Calculated properties

Compound; System; Functional; Remark; Result
gaseous SnBrI2; name: bromodiiodotin; ωB97M-V//ωB97X-D3(BJ); "not checked against measurements; probably a little low, as the bonds to iodine come out too short"; "vertical electron affinity 3.19 eV; anion vertical detachment energy 4.17 eV"
gaseous S2Cl2; name: disulfur dichloride; PBE0-D3(BJ)//ωB97X-D3(BJ); not checked against measurements; "vertical electron affinity 0.61 eV; anion vertical detachment energy 3.38 eV"
gaseous Mo(CO)2(NO); name: dicarbonyl(nitrosyl)molybdenum; ωB97M-V//ωB97X-D3(BJ); "not checked against measurements; spin-contaminated; lacks the spin-orbit correction"; vertical electron affinity 1.26 eV
gaseous Mo(O)H; name: hydridooxomolybdenum; B2GP-PLYP-D3(BJ)//ωB97X-D3(BJ); "not checked against measurements; spin-contaminated"; vertical electron affinity 0.98 eV
gaseous GaBr2I; name: dibromoiodogallium; PBE0-D3(BJ)//ωB97X-D3(BJ); "not checked against measurements; probably a little low, as the bonds to iodine come out too short"; "vertical electron affinity 0.89 eV; anion vertical detachment energy 3.10 eV"
gaseous Ru(acac)(CO); name: (acetylacetonato)(carbonyl)ruthenium; ωB97M-V//ωB97X-D3(BJ); "not checked against measurements; spin-contaminated"; vertical electron affinity 0.86 eV
gaseous AgBr; name: silver monobromide; CCSD(T)//ωB97X-D3(BJ); not checked against measurements; "vertical electron affinity 1.49 eV; adiabatic electron affinity 1.58 eV; anion vertical detachment energy 1.70 eV"
gaseous RhOI2; name: diiodooxorhodium; B2GP-PLYP-D3(BJ)//ωB97X-D3(BJ); "not checked against measurements; probably a little low, as the bonds to iodine come out too short"; vertical electron affinity 2.63 eV
gaseous CdI; name: cadmium monoiodide; ωB97M-V//ωB97X-D3(BJ); "not checked against measurements; probably a little low, as the bonds to iodine come out too short"; "vertical electron affinity 2.07 eV; anion vertical detachment energy 2.64 eV"
gaseous Ni(vtms)(CO)2; name: dicarbonyl(vinyltrimethylsilane)nickel; B2GP-PLYP-D3(BJ)//ωB97X-D3(BJ); not checked against measurements; "vertical electron affinity -0.02 eV; adiabatic electron affinity 0.30 eV; anion vertical detachment energy 0.55 eV"
gaseous InBrI; name: bromoiodoindium; r2SCAN-D4//ωB97X-D3(BJ); "not checked against measurements; probably a little low, as the bonds to iodine come out too short"; "vertical electron affinity 2.53 eV; anion vertical detachment energy 3.39 eV"
gaseous V(OMe)2; name: dimethoxovanadium; CCSD(T)//ωB97X-D3(BJ); "not checked against measurements; spin-contaminated"; "vertical electron affinity 0.25 eV; adiabatic electron affinity 0.28 eV; anion vertical detachment energy 0.30 eV"
gaseous O3; name: ozone; CCSD(T)//ωB97X-D3(BJ); not checked against measurements; "vertical electron affinity 2.02 eV; anion vertical detachment energy 2.46 eV"
gaseous IrI(CO); name: carbonyliodoiridium; ωB97M-V//ωB97X-D3(BJ); "not checked against measurements; a ground state's spin is unsure; probably a little low, as the bonds to iodine come out too short"; vertical electron affinity 3.04 eV
gaseous TiCl(NH2)2; name: diamidochlorotitanium; CCSD(T)//ωB97X-D3(BJ); "not checked against measurements; spin-contaminated"; vertical electron affinity 0.17 eV
gaseous ReI; name: rhenium monoiodide; r2SCAN-D4//ωB97X-D3(BJ); "not checked against measurements; a ground state's spin is unsure; probably a little low, as the bonds to iodine come out too short"; vertical electron affinity 1.60 eV